[HSE] zirconium cobalt boride (Zr2Co6B) (space group Fm-3m), neutral vacant boron site, 36 atoms per supercell, pure elements as reference (remark: doubtful: it includes the strain energy of another functional's geometry): defect formation enthalpy ΔH_f = 1.67 eV
[SevenNet-0 (machine-learned potential)] Ir-Zn-Ga compound Ir2ZnGa (space group P4/mmm), neutral zinc antisite on the gallium site, 32 atoms per supercell, pure elements as reference: defect formation enthalpy ΔH_f = 0.33 eV
[LDA] Sn4Ge9Si3 (space group P1), neutral Si interstitial, 32-atom cell, from the pure elements (remark: doubtful: it includes the strain energy of another functional's geometry): defect formation enthalpy ΔH_f = 1.83 eV
[r²SCAN] Y-Rh-Ag-In compound Y3Rh2AgIn3 (space group P31m), neutral yttrium antisite on the rhodium site, 27 atoms per supercell, pure elements as reference: defect formation enthalpy ΔH_f = 2.53 eV
[LDA] WMo3Se7Te (space group Pm), neutral Se-on-Mo antisite (next to 4 Se and 2 Te), 24-atom cell, from the pure elements (remark: doubtful: it includes the strain energy of another functional's geometry): defect formation enthalpy ΔH_f = 4.24 eV
[rev-vdW-DF2] Ti3C2O (space group C2/m), neutral vacant titanium site (site 2 of 2), 36 atoms per supercell, pure elements as reference (remark: doubtful: it includes the strain energy of another functional's geometry): defect formation enthalpy ΔH_f = 5.03 eV
[LDA] ScIrAu2 (space group P4/mmm), neutral Ir-on-Au antisite, 32-atom cell, from the pure elements (remark: doubtful: it includes the strain energy of another functional's geometry): defect formation enthalpy ΔH_f = 0.17 eV
[r²SCAN] titanium molybdenum aluminum carbide (Ti2MoAlC2) (space group P63mc), neutral aluminum antisite on the titanium site (3-fold site), 48 atoms per supercell, pure elements as reference: defect formation enthalpy ΔH_f = 1.91 eV
[r2SCAN+SOC] lanthanum iridium gallium silicide (La2Ir4GaSi3) (space group P-4m2), neutral vacant silicon site (5-fold site), 30 atoms per supercell, pure elements as reference (remark: doubtful: it includes the strain energy of another functional's geometry): defect formation enthalpy ΔH_f = 3.63 eV
[r²SCAN] NiCu5Al4 (space group Cm), neutral Cu vacancy (next to 6 Al, 4 Cu and 2 Ni), 30-atom cell, from the pure elements: defect formation enthalpy ΔH_f = 1.02 eV
[r²SCAN] Sc3Rh2Ag (space group P4/mmm), neutral Rh vacancy, 24-atom cell, from the pure elements (remark: doubtful): defect formation enthalpy ΔH_f = 2.66 eV
[LDA] cadmium mercury telluride (Cd2HgTe3) (space group P3m1), neutral hydrogen interstitial defect, 36 atoms per supercell, pure elements as reference (remark: doubtful: it includes the strain energy of another functional's geometry): defect formation enthalpy ΔH_f = 0.89 eV
[HSE] Ta-Ir compound Ta8Ir (space group I4/mmm), neutral iridium antisite on the tantalum site (14-fold site), 27-atom supercell, Ta-rich conditions (remark: doubtful: it includes the strain energy of another functional's geometry): defect formation enthalpy ΔH_f = 1.27 eV
[HSE] SiGe (space group Pmmn), neutral Li interstitial, 32-atom cell, Ge-rich (remark: doubtful: it includes the strain energy of another functional's geometry): defect formation enthalpy ΔH_f = 0.44 eV
[SOGGA11] hafnium niobium tungsten nitride (HfNb2WN4) (space group P-6m2), neutral interstitial nitrogen, 32 atoms per supercell, pure elements as reference: defect formation enthalpy ΔH_f = 3.18 eV
[MS0] hafnium zirconium oxide (Hf3ZrO) (space group P1), neutral interstitial oxygen, 30 atoms per supercell, pure elements as reference (remark: doubtful: it includes the strain energy of another functional's geometry): defect formation enthalpy ΔH_f = -5.46 eV
[vdW-DF2] Ti-Co compound Ti4Co3 (space group R-3), neutral vacant titanium site (next to 7 Co and 7 Ti), 28-atom supercell, Ti-rich conditions (remark: doubtful: it includes the strain energy of another functional's geometry): defect formation enthalpy ΔH_f = -0.81 eV
[LAK] ordered W0.25Mo0.75Se0.5Te1.5 (space group Cm), neutral selenium antisite on the tellurium site (site 4 of 6), 24 atoms per supercell, pure elements as reference (remark: doubtful: it includes the strain energy of another functional's geometry): defect formation enthalpy ΔH_f = -0.78 eV
[GGA-PBEsol] ordered Hf0.2Zr0.8C (space group I4/mmm), neutral zirconium antisite on the hafnium site, 50 atoms per supercell, pure elements as reference: defect formation enthalpy ΔH_f = 0.13 eV
[optB88-vdW] Ga2Al4N3As3 (space group P3m1), neutral arsenic antisite on the nitrogen site (next to 4 Al), 36 atoms per supercell, pure elements as reference (remark: doubtful: it includes the strain energy of another functional's geometry): defect formation enthalpy ΔH_f = 1.52 eV
[HSE] VPt2SSe5, neutral vacant selenium site (site 5 of 5) in a sheet, 27 atoms per supercell, pure elements as reference: defect formation enthalpy ΔH_f = 1.25 eV
[r2SCAN+D3(BJ)] Li5Tl2 (space group R-3m), neutral Li vacancy (site 2 of 3), 28-atom cell, Li-rich (remark: doubtful: it includes the strain energy of another functional's geometry): defect formation enthalpy ΔH_f = 1.10 eV
[r2SCAN+SOC] PbSnSSe (space group P2/m), neutral selenium antisite on the tin site (next to 4 S and 2 Se), 32 atoms per supercell, pure elements as reference (remark: doubtful: it includes the strain energy of another functional's geometry): defect formation enthalpy ΔH_f = 2.14 eV
[r²SCAN] ordered Cd0.5Zn1.5SnO4 (space group R-3m), neutral cadmium antisite on the tin site, 28 atoms per supercell, pure elements as reference: defect formation enthalpy ΔH_f = 4.24 eV